Task: estimate the r2SCAN result for monoclinic TmMo₂SbO₉ [C2/c].
Answer: hole band mass in a direction inclined at 7° to [100] 6.8 m₀ and m_h* (7° from c*) 19 m₀

Q: What does r2SCAN+rVV10 give for monoclinic C₈H₄F₄N₂O₄ [C2/c]?
A: The hole effective mass along [001] is 2.7 m₀ and the m_h* along b is 49 m₀.

Task: estimate the r2SCAN+rVV10 result for orthorhombic rubidium iron selenide Rb₃Fe₂Se₄ [Pnma].
Answer: hole effective mass along [001] 25 m₀ and m_h* along b 28 m₀

Q: What does r2SCAN give for orthorhombic sodium barium technetium nitride NaBa₂TcN₄ [Pmmn]?
A: The m_h* along b is 1.4 m₀, the hole effective mass along [001] is 3.8 m₀ and the a-axis hole effective mass is 8.1 m₀.

Q: What does r2SCAN+U give for ZrGeMoO6 [P42nm]?
A: The effective mass of holes in the a–b plane is 8.4 m₀ and the hole effective mass along [001] is 20 m₀.

Task: estimate the r2SCAN+U result for K2NiF4-type Rb₂MnF₄.
Answer: effective mass of holes in the a–b plane 28 m₀

Task: estimate the r2SCAN result for monoclinic Dy₃ONS₂ [C2/m].
Answer: hole band mass in a direction inclined at 10° to [100] 0.61 m₀, m_h* along b 1.3 m₀ and m_h* (10° from c*) 6.3 m₀

Q: What does r2SCAN+U give for trigonal strontium mercury nickel fluoride SrHgNiF₆ [P-31c]?
A: The effective mass of holes in the a–b plane is 36 m₀.

Task: estimate the r2SCAN+U result for trigonal thallium gallium uranium chloride TlGaUCl₆ [P-31c].
Answer: effective mass of holes in the a–b plane 1.2 m₀ and hole effective mass along [001] 2.2 m₀

Task: estimate the r2SCAN result for orthorhombic K₂SiN₂ [Ibam].
Answer: hole effective mass along [001] 0.78 m₀, m_h* along b 2.3 m₀ and a-axis hole effective mass 6.4 m₀

Q: What does r2SCAN+rVV10 give for monoclinic C₈H₇BrO₃ [C2/c]?
A: The hole effective mass along [001] is 2.0 m₀ and the m_h* along b is 7.5 m₀.

Q: What does r2SCAN give for Na5TlO4 [Pbca]?
A: The hole effective mass along [001] is 32 m₀, the a-axis hole effective mass is 33 m₀ and the m_h* along b is 34 m₀.

Task: estimate the r2SCAN result for FrRh5S8 [C2/m].
Answer: hole band mass in a direction inclined at 8° to [100] 1.1 m₀, m_h* along b 4.1 m₀ and m_h* (8° from c*) 5.6 m₀

Task: estimate the r2SCAN result for monoclinic Zn₂TeS [Cm].
Answer: m_h* along b 0.16 m₀, m_h* (22° from c*) 1.1 m₀ and hole band mass in a direction inclined at 22° to [100] 12 m₀

Task: estimate the r2SCAN+rVV10 result for triclinic C₁₇H₁₄O₆ [P-1].
Answer: m_h* along b 5.0 m₀

Q: What does r2SCAN+rVV10 give for orthorhombic cesium lithium titanium selenide CsLiTiSe₃ [Cmcm]?
A: The hole effective mass along [001] is 0.44 m₀, the m_h* along b is 0.72 m₀ and the a-axis hole effective mass is 10 m₀.